According to PBEsol, SnSi₃CGe₃ [#8] (remark: doubtful) has a θD^el of 436.3 K.